DFT results

## indium gallium oxide (amorphous, 3 In per 1 Ga), In atom (bonded to 5 O at 2.07 to 2.23 Å), defect-free, quenched sample 4
HSE06 on r²SCAN geometries results
remark: such values missed their lab check, which had only other elements; a learned potential made the glass
¹¹⁵In quadrupole coupling C_Q (eQV_zz/h): 138 MHz

## indium zinc oxide (amorphous, 5 In per 1 Zn), In atom (bonded to 6 O; 3.01 Å from the defect) at an O vacancy holding two H (charge +2; as one H on metal and a hydroxyl; the missing O was bonded to 4 In and 1 Zn; nearest metals Zn at 2.0 Å, In at 2.3 Å, In at 2.6 Å, In at 2.7 Å and In at 2.8 Å)
r2SCAN meta-GGA results
remark: such values missed their lab check, which had only other elements; a learned potential made the glass
¹¹⁵In quadrupole coupling C_Q (eQV_zz/h): 188 MHz
electric field gradient asymmetry parameter: 0.56

## a-InGaZnO4 at a low density of 5.53 g/cm³, In atom (bonded to 6 O at 2.11 to 2.32 Å) (the lower in coupling of 2 such), defect-free, quenched sample 5
r²SCAN with semicore states results
remark: such values missed their lab check, which had only other elements; a learned potential made the glass
¹¹⁵In quadrupole coupling C_Q (eQV_zz/h): -238 MHz

## indium gallium oxide (amorphous, 1 In per 1 Ga), In atom (bonded to 5 O; 2.71 Å from the defect) at interstitial H (charge -1; as H on metal; nearest metals In at 1.9 Å, In at 2.3 Å, In at 2.7 Å, In at 3.2 Å and Ga at 3.4 Å)
r2SCAN meta-GGA results
remark: such values missed their lab check, which had only other elements; a learned potential made the glass; usually not the lowest form at this charge
¹¹⁵In quadrupole coupling C_Q (eQV_zz/h): 237 MHz
electric field gradient asymmetry parameter: 0.16

## amorphous In-Ga-Zn oxide (In:Ga:Zn = 4:1:1), In atom (bonded to 6 O; 2.67 Å from the defect) at interstitial H (charge -1; as a hydroxyl; nearest metals In at 2.5 Å, Zn at 2.6 Å, In at 2.7 Å, In at 2.7 Å and In at 3.0 Å)
r2SCAN meta-GGA results
remark: such values missed their lab check, which had only other elements; a learned potential made the glass; it may ionize in a larger cell; metals trap two of the electrons, and in HSE06 such forms are almost never as stable as charge +1
¹¹⁵In quadrupole coupling C_Q (eQV_zz/h): 136 MHz
electric field gradient asymmetry parameter: 0.86

## amorphous mixed oxide of indium, gallium and zinc in the atomic proportions 2:1:1, In atom (bonded to 5 O; 3.95 Å from the defect) at an O vacancy holding two H (charge 0; as two H on metals; the missing O was bonded to 2 Ga and 1 Zn; nearest metals Ga at 1.9 Å, Zn at 1.9 Å, Ga at 2.2 Å, Ga at 2.8 Å and In at 3.6 Å)
LAK on r²SCAN geometries results
remark: such values missed their lab check, which had only other elements; a learned potential made the glass; includes a lasting rearrangement of the glass
¹¹⁵In quadrupole coupling C_Q (eQV_zz/h): 136 MHz

## indium zinc oxide (amorphous, 1 In per 1 Zn), In atom (bonded to 6 O; 3.81 Å from the defect) at an O vacancy holding one H (charge -1; as H on metal; the missing O was bonded to 3 In and 1 Zn; nearest metals In at 1.7 Å, In at 2.3 Å, In at 2.5 Å, In at 2.5 Å and Zn at 3.5 Å)
r2SCAN meta-GGA results
remark: such values missed their lab check, which had only other elements; a learned potential made the glass; it may ionize in a larger cell; metals trap two of the electrons, and in HSE06 such forms are almost never as stable as charge +1
¹¹⁵In quadrupole coupling C_Q (eQV_zz/h): 230 MHz
electric field gradient asymmetry parameter: 0.85

## amorphous mixed oxide of indium, gallium and zinc in the atomic proportions 1:3:2, In atom (bonded to 5 O; to 6 O without the defect; 2.76 Å from the defect) at interstitial H (charge -1; as H on metal; nearest metals Zn at 1.9 Å, In at 1.9 Å, Ga at 2.6 Å, In at 2.8 Å and Zn at 2.8 Å)
HSE06 on r²SCAN geometries results
remark: such values missed their lab check, which had only other elements; a learned potential made the glass; usually not the lowest form at this charge; includes a lasting rearrangement of the glass
¹¹⁵In quadrupole coupling C_Q (eQV_zz/h): 191 MHz